Calculated properties

MS-PBEl predicts that HfPdNiAl (F-43m) has a DOS near E_F (about ±0.2 eV) of 0.632 states/eV per atom and an average v_F of 4.373 10⁵ m/s.